Simulation summary

Ta₅N₆ in P6₃/mcm, diffusion of interstitial Au; PBEsol on r2SCAN geometries (remark: not checked against measurements; may be a little too low, as the path may rely on the cell's periodic images); in-plane migration barrier, (001) plane 3.77 eV; E_m (3D), upper bound 6.42 eV; formation energy of the highest transition state for Au migration, referenced to bulk Au 9.82 eV
h-BN in P63/mmc, Mg on B's site next to a vacancy of N, at the measured lattice, charge +1, spin 1/2, about Cs symmetry, nucleus: Mg with 3 N at 1.98 to 2.19 Å, part of the defect, 1.98 Å from the atom with the most spin; PBEsol on HSE06 geometries; e²qQ/h for ²⁵Mg -7.79 MHz; local spin population from Voronoi analysis 0.008 electrons
amorphous In-Ga-Zn-O (In:Ga:Zn = 1:1:2), 10 non-hydroxyl O atoms (those within 4 Å of the defect) at interstitial H (charge -1; as a hydroxyl; nearest metals Zn at 2.2 Å, In at 2.4 Å, Zn at 2.4 Å, Zn at 2.7 Å and Zn at 3.0 Å); r²SCAN (remark: not checked against measurements; a learned potential made the glass; it may ionize in a larger cell; metals trap two of the electrons, and in HSE06 such forms are almost never as stable as charge +1; without the cell's charged background, about 0.2 eV higher per unit of positive charge); average defect-induced change in the initial-state O 1s binding energy of the same atoms -0.09 eV
amorphous In-Ga-Zn-O (In:Ga:Zn = 10:1:1), In atom (bonded to 5 O; 3.77 Å from the defect) at an O vacancy holding one H (charge -1; as H on metal; the missing O was bonded to 3 In; nearest metals In at 1.8 Å, In at 2.2 Å, In at 2.2 Å, In at 2.9 Å and In at 3.6 Å); HSE06 on r2SCAN geometries (remark: such values missed their lab check, which had only other elements; a learned potential made the glass; it may ionize in a larger cell; metals trap two of the electrons, and in HSE06 such forms are almost never as stable as charge +1); quadrupole coupling constant C_Q of ¹¹⁵In -146 MHz
otherwise unpassivated InSb(110) surface, reaction C2H5* + H* → C2H6(g) (recombinative desorption) at two bonded surface atoms (In-C2H5 and Sb-H), 1.80 nm² cell; RPBE//r2SCAN+rVV10 (remark: r2SCAN+rVV10 missed its lab check on barriers); activation barrier 1.23 eV; reverse barrier from the adsorbed products 2.25 eV
Ru substituting for Co at the Σ9 (221)[1-10] symmetric tilt grain boundary in fluorite CoSi2, most stable site, one solute atom per 1.27 nm²; r²SCAN; d_min(Ru-Si) at the Ru solute 2.35 Å; d_min(Ru-Co) at the Ru solute 2.71 Å; atoms-in-molecules (AIM) charge of the Ru solute atom -1.20 e; Voronoi volume of the Ru solute 13.1 Å3
K substituted at the Ti position in non-crystalline TiB2, mean of the per-site values; RPBE on r2SCAN geometries (remark: not checked against measurements; a learned potential made the glass); energy of substitution with K and Ti chemical potentials taken from the bulk elements 6.45 eV
β-gallium oxide in C2/m, pair made of Si at the Ga position and Mg at the Ga position (Si_Ga–Mg_Ga), in its lowest form at each charge; HSE (remark: not checked against measurements); minimum principal component of the elastic dipole tensor for q = 0 (positive = expansive) -4.2 eV; median of the three elastic dipole tensor eigenvalues for the defect with charge 0 (positive when the crystal tends to expand) -2.3 eV; maximum eigenvalue of the elastic dipole tensor P_ij for q = 0 (positive = expansive) -0.4 eV
amorphous InZnO_x (In/Zn = 1/2), O atom (bonded to 3 In and 2 Zn; 3.19 Å from the defect) at an O vacancy (charge +2; the missing O was bonded to 2 In and 1 Zn; nearest metals In at 2.1 Å, Zn at 2.2 Å, In at 2.3 Å, Zn at 2.6 Å and Zn at 3.2 Å); HSE06 on r2SCAN geometries (remark: such values missed their lab check; a learned potential made the glass); nuclear quadrupole coupling constant C_Q of ¹⁷O -3.36 MHz
2H-WSe2 in P63/mmc, Re on W's site, 2H polytype, at the measured lattice, charge -1, atom: Re with 6 Se at 2.46 to 2.55 Å and 2 W at 3.01 to 3.02 Å, part of the defect; r2SCAN ΔSCF (remark: such values missed their lab check, which had only other elements; the frozen core may make Re's shifts too large); Re 4f core-level shift with respect to Re_W in the +1 charge state -1.47 eV; initial-state Re 4f binding-energy shift with respect to the Re_W defect with charge +1 -1.45 eV; final-state contribution to the Re 4f core-level shift relative to Re on the W site in charge state +1 -0.02 eV
product complex of the gas-phase ligand exchange SiH(N(CH3)2)3 + Zn(C2H5)2 → Si(CH2CH3)(N(CH3)2)3 + ZnH(C2H5), singlet; PW6B95-D3(BJ)//ωB97X-D3(BJ) (remark: not checked against measurements); H − H(separated reactants) at 298 K -76.7 kJ mol⁻¹
the gas-phase protolysis NbI5 + CH3CH(CH3)OH → Nb(CH3CH(CH3)O)I4 + HI; ωB97X-D3(BJ); d(Nb–O) of the new bond in the first product 1.81 Å; Nb–O Mayer bond order in the first product (new bond) 1.19; Hirshfeld atomic charge of niobium in product 1 0.56 e; distance between the newly bonded H and I atoms in the second product 1.61 Å; Mayer's bond order for the new hydrogen-iodine bond in the second-listed product 0.99
hydroxylated α-cristobalite SiO₂(101) (single silanols, 4.9 OH/nm²), band of the Si-O stretch of OH bonded to Si (the lower in wavenumber of 2 such; one mode per cell) at the reacting site after the step O-SiMe3* + SiH(NMe2)3 → O-SiH(NMe2)2* + SiMe3(NMe2) (earlier: SiMe3(NMe2) binds at O-H and loses NMe2 as HNMe2), 1.6 nm² cell; rev-vdW-DF2 (remark: not checked against measurements; the product may have lower forms); integrated IR absorption intensity per cell, polarised along the surface normal 32 km/mol
second intermediate in the aqueous cleavage of the Si-O bond of SiF3-OSn(OH)3 (a cluster model of a silicate of Sn) by OH⁻, 3 further explicit waters, etchant at 1 mol/L, associative path; at this point: adduct; ωB97M-V/SMD//B3LYP-D4; Si-O WBO (bond to leaving group) 0.48; IAO atomic charge at the Si centre 2.01 e; q_IAO(leaving O) -0.85 e
atomic I adsorbate on Si-terminated Mo₃Si(110) with a preadsorbed I density of 5.9 per nm², 1.35 nm² cell; r2SCAN+rVV10//rev-vdW-DF2 (remark: the same calculation in rev-vdW-DF2 missed its lab check on clean surfaces); energy of adsorption (negative = exothermic) -1.22 eV; ΔΔE_ads vs. clean surface (positive = weaker binding) 1.33 eV
product complex of the vapor-phase ligand redistribution SnH₂Cl₂ + AlH₃ → SnH₃Cl + AlH₂Cl, singlet; ωB97X-D3(BJ); r(Sn–Cl) of the scissile bond 3.30 Å; MBO of the Sn–Cl bond that breaks in the reaction 0.11; r(Al–H) of the scissile bond 3.45 Å; MBO of the Al–H bond that breaks in the reaction 0.00; Sn-H bond distance (bond that forms during the reaction) 1.68 Å; Sn-H Mayer bond order (bond formed by the reaction) 0.95